Simulation summary

[GFN1-xTB (tight binding)] O5Ti4 (I4/m, no. 87), at 12 GPa: mean atomic volume = 9.3 Å3/atom
[HSE03] CaZnO2 (P-6m2): theoretical band gap Eg = 1.96 eV